DFT (LDA) predicts that a sheet of GeSb2Te4 (uniaxially strained by -1% along a shortest lattice vector) (remark: doubtful) has an ionization potential of 5.18 eV. DFT-HSE06 gives a sheet of ordered SnSe0.5Te0.5 (+2% in-plane biaxial strain) an ionization potential of 4.76 eV. DFT-PBEsol predicts that a sheet of Sn2HfS6 has an ionization potential of 6.57 eV. mTASK predicts that a sheet of Ga2Si2P3Br3 (remark: doubtful) has an ionization potential of 6.22 eV. DFT-r2SCAN predicts that a sheet of SnZrSSe3 (+2% in-plane uniaxial strain perpendicular to the shortest lattice vector, other dimensions fixed) (remark: doubtful) has an ionization potential of 6.26 eV. HSE06@PBE gives a sheet of AlSe (-2% in-plane biaxial strain) an ionization potential of 6.35 eV. DFT-HSE06 predicts that a sheet of AgF (+1% biaxial strain in its plane) has an ionization potential of 6.66 eV. DFT (LDA) gives a sheet of BiSb3SeTe5 (uniaxial strain εyy = +4%, y in-plane and ⊥ shortest lattice vector) (remark: doubtful) an ionization potential of 5.33 eV.